DFT results

| Formula | Case | Method | Remark | Result |
|---|---|---|---|---|
| aqueous half-reaction [SnF3(OH)(H2O)2] + 2 e⁻ ⇌ [SnF3(OH)]²⁻ + 2 H2O | - | PBE0-D3(BJ)/SMD//B3LYP-D4 with 12 explicit outer waters | the method's mean absolute error on like measurements is 0.19 V | standard reduction potential on the SHE scale -0.13 V |
| free-standing (110) slab of tetragonal (P42/nmc) ZrO<sub>2</sub> with 5 cation layers | indexed on a 3.6 × 3.6 × 5.2 Å cell, bare, held to its symmetry | r²SCAN+rVV10 | not checked against measurements | E(parent bulk) − E(monoclinic P21/c bulk) 60.9 meV per cation |
| amorphous indium-zinc oxide (1:1 In:Zn) | O atom (bonded to 3 In and 1 Zn; to 4 In without the defect; 3.74 Å from the defect) at interstitial H (charge -1; as a hydroxyl; nearest metals In at 2.6 Å, In at 2.7 Å, In at 2.7 Å, Zn at 2.9 Å and Zn at 3.1 Å) | LAK on r²SCAN geometries | such values missed their lab check; a learned potential made the glass; metals trap two of the electrons, and in HSE06 such forms are almost never as stable as charge +1; includes a lasting rearrangement of the glass | ¹⁷O QCC (C_Q) 2.78 MHz |
| tetragonal (P42/nmc) HfO2 with Er on 18.8% of the cation sites and compensating vacancies on 4.69% of the O sites | stress-free, one quasi-random Hf26Er6O61 cell | DFT-HSE06 | not checked against measurements; the tetragonal cell is distorted, and is tetragonal only on average; the cell is held, and may deform if free; nearer to cubic than to tetragonal | average ion-clamped dielectric constant ε<sub>∞</sub> 4.30 |